Calculated properties

crystal & system & theory & remark & lower bound of the common logarithm of the ratio of the uptake rate on H-terminated Si(110) to that on SiOCH at 150 °C & lower bound of the common logarithm of the ratio of the uptake rate on H-terminated Si(110) to that on SiOCH at 250 °C & lower bound of the common logarithm of the ratio of the uptake rate on H-terminated Si(110) to that on SiOCH at 350 °C & upper limit of the uptake-rate contrast in decades, H-terminated Si(110) over SiOCH, at 150 °C & upper limit of the uptake-rate contrast in decades, H-terminated Si(110) over SiOCH, at 250 °C & upper limit of the uptake-rate contrast in decades, H-terminated Si(110) over SiOCH, at 350 °C \\
\hline
Si(110), with one H on each top Si atom versus methylated amorphous SiO2 (a model of SiOCH), with 2.8 Si-CH3 and 1.4 OH per nm² & initial uptake of tricarbonyl(2,3-dimethylbutadiene)ruthenium with no inhibitor, precursor at 10 Pa & transition-state theory on r²SCAN+rVV10 (no better than guessing on published processes) & this method missed its lab check on sticking probabilities; first steps on ideal surfaces, not a film's selectivity; one patch of a glass that a learned potential made; the limits are for a further step that takes 1 s or no time; the slab may have a lower form; this approach missed its lab check on selectivity; uptake on SiOCH may be too low & -6.0 & -4.5 & -3.4 & -4.1 & -1.3 & 0.5 \\